- Ni(cyclo[CCHCHCHCH])Cp adsorbed on Ni/Si-terminated NiSi(111): rev-vdW-DF2 (remark: this method missed its lab check) formation energy w.r.t. Ni(s) + CH4(g) + H2(g) 9.81 eV
- gaseous PH2(CF3), name: (trifluoromethyl)phosphine: binary-encounter-Bethe (BEB) theory on Hartree-Fock orbitals with an ωB97M-V threshold (remark: not checked against measurements) electron-impact total ionization cross section (TICS) at 12 eV 0.122 Å², electron-impact total ionization cross section (TICS) at 15 eV 0.540 Å², electron-impact total ionization cross section (TICS) at 20 eV 1.66 Å², electron-impact total ionization cross section (TICS) at 30 eV 4.07 Å², electron-impact total ionization cross section (TICS) at 50 eV 6.58 Å², electron-impact total ionization cross section (TICS) at 70 eV 7.48 Å²
- the gas-phase dissociation PHMe⁺ → PMe⁺ + H: ωB97M-V//ωB97X-D3(BJ) (remark: not checked against measurements) energy change on dissociation at 0 K 3.35 eV
- (0001)-oriented β-Si3N4 covered by NH2 and NH species at respective areal densities of 6.0 and 6.0 per nm², etch step (*N)2(*NH)Si(OH) + HCOOH(g) → (*N)(*NH)Si(OCHO)(OH) + *NH (HCOOH breaking the Si-N back bond (to *N)), 1.50 nm² cell: RPBE//r2SCAN+rVV10 (remark: r2SCAN+rVV10 missed its lab check on barriers; a higher saddle may lie on the way) activation energy from the adsorbed state 2.10 eV, transition state energy ETS referenced to the free reactants 1.97 eV, back-reaction barrier from an intermediate 0.22 eV, effective barrier (largest energy rise from an earlier to a later state along the pathway) 2.29 eV
- Mo(110) with one threefold-site O atom per two top-layer Mo atoms (2×1 periodicity), surface Mo atom (bonded to H, O and 10 Mo, and to Br of the adsorbate; 1.1 Å below the adsorbate-free surface's top heavy atom) beside reacted HBr (split into Br (on Mo) and H (on Mo)), coverage 0.89 per nm²: r2SCAN ΔSCF on r2SCAN+rVV10 geometries (remark: other products may be lower) molybdenum 3d5/2 electron binding energy below the Fermi level after calibration against a single experimental peak 228.25 eV, Mo 3d5/2 binding energy shift relative to the substrate peak 0.36 eV, Mo 3d5/2 XPS shift due to initial-state effects, measured from the substrate's own peak 0.51 eV, Mo 3d5/2 core-level shift from the substrate line (final-state part only) -0.15 eV
- Σ3 [1-10] asymmetric tilt grain boundary with (441)/(225) boundary planes in fcc Au: r²SCAN radius of the largest empty sphere, measured to the nearest atom center 2.21 angstrom
- amorphous In-Ga-O with In:Ga = 1:1, In atom (bonded to 6 O at 2.09 to 2.32 Å), defect-free, quenched sample 1: r2SCAN with semicore states (remark: such values missed their lab check, which had only other elements; a learned potential made the glass) ¹¹⁵In C_Q 274 MHz
- isolated Ga atom dissolved in borosilicate glass (B/Si = 4/15), Fermi level at mid-gap: r2SCAN+rVV10 on r2SCAN geometries (remark: not checked against measurements; the glass is a bond-switching model) charge state with the lowest formation energy 1 e
- aqueous-phase hydrolysis of the Si-N linkage by water in the Si(CH3)2(NH2)-NHSiH3 cluster representing SiCN, 3 further explicit waters, in pure water, direct path with no adduct: ωB97M-V/SMD//B3LYP-D4 (remark: this method missed its lab check; a lower path may exist; ωB97M-V's Si-N barriers are far below those from measured etch rates) gas-phase electronic contribution to the activation free energy at 25 °C 119.6 kJ mol⁻¹, implicit-solvent correction to the activation free energy at 25 °C -54.1 kJ mol⁻¹, ΔZPE term of the free-energy barrier ΔG‡ at 25 °C 5.2 kJ mol⁻¹, thermal correction to ΔH‡ at 25 °C (ZPE not included) -1.7 kJ mol⁻¹, activation entropy term −TΔS‡ at 25 °C 48.2 kJ mol⁻¹
- acetone adsorbed on bare NiAl(110), coverage 1.08 per nm², intact: rev-vdW-DF2 shortest adsorbate–surface C–Ni distance 1.98 angstrom
- wurtzite AlN with Hf on 6.25% of the cation sites and compensating vacancies on 2.08% of the cation sites, (0001) film at +2% biaxial strain, one quasi-random Al44Hf3N48 cell: GGA-PBEsol (remark: not checked against measurements) static relative permittivity εr normal to c at constant strain 9.09, low-frequency dielectric constant for E ∥ c, clamped cell 11.49
- TiCl4 adsorbed on GaN(0001), with H on three in four of the top Ga atoms, coverage 0.95 per nm², intact: RPBE-D3//r2SCAN+rVV10 (remark: not checked against measurements; the slab has an unscreened polarization field; a bond of the surface opens) E_ads (negative for stable adsorption) -1.70 eV